{"formula": "cubic indium oxyhydroxide", "sg": "P213, #198", "xc": "DFT-r2SCAN", "EFG tensor eigenvalue Vzz for In [×10²¹ V/m²]": 7.64, "asymmetry parameter of the electric field gradient at In": 0.00, "modulus of the indium nuclear quadrupole coupling e²Qq/h [MHz]": 143, "highest NQR transition frequency for In [MHz]": 23.8, "EFG tensor eigenvalue Vzz for H [×10²¹ V/m²]": 1.77, "asymmetry parameter of the electric field gradient at H": 0.00}
{"formula": "monoclinic BrF2KTl2", "sg": "P21/m, #11", "xc": "r2SCAN+rVV10", "Bader volume averaged over K sites [Å^3]": 19.4, "Bader volume averaged over Tl sites [Å^3]": 30.4, "Bader volume averaged over Br sites [Å^3]": 40.1, "Bader volume averaged over F sites [Å^3]": 15.6}
{"formula": "orthorhombic Ba3ClO10P3", "sg": "Pca21, #29", "xc": "r2SCAN with spin–orbit coupling", "hole-band spin splitting [meV]": 0.00, "conduction-band spin splitting [meV]": 0.00}
{"formula": "tetragonal Ni2PtRu", "sg": "P4/mmm, #123", "xc": "DFT-r2SCAN", "orbital-resolved DOS at EF for Ni 3d (eV⁻¹ per Ni atom)": 0.71, "orbital-resolved DOS at EF for Ru 4d (eV⁻¹ per Ru atom)": 1.04, "orbital-resolved DOS at EF for Pt 5d (eV⁻¹ per Pt atom)": 0.41}
{"formula": "tetragonal gallium antimonide", "sg": "P42/mnm, #136", "xc": "r2SCAN+rVV10", "calculated Eg^dir (with SOC) [eV]": 0.34, "experiment": "GaSb (ZnS type, F-43m): band gap = 0.7 eV (298 K)"}
{"formula": "orthorhombic BaBi2Pt", "sg": "Cmcm, #63", "xc": "r2SCAN+rVV10", "interband contribution to ε2 at 3 eV": 9.7, "interband contribution to ε2 at 5 eV": 8.4}
{"formula": "orthorhombic GaLa4Ni3", "sg": "Pmm2, #25", "xc": "DFT-r2SCAN", "orbital-resolved DOS at EF for La 5d (eV⁻¹ per La atom)": 0.84, "orbital-resolved DOS at EF for La 4f (eV⁻¹ per La atom)": 0.087, "orbital-resolved DOS at EF for Ni 3d (eV⁻¹ per Ni atom)": 0.31, "orbital-resolved DOS at EF for Ga 4s (eV⁻¹ per Ga atom)": 0.015, "orbital-resolved DOS at EF for Ga 4p (eV⁻¹ per Ga atom)": 0.48}
{"formula": "tetragonal BaIn3Ni", "sg": "I4mm, #107", "xc": "DFT-r2SCAN", "bulk resistivity times mean free path along the axis where the product is largest [×10⁻¹⁶ Ω m²]": 18.7}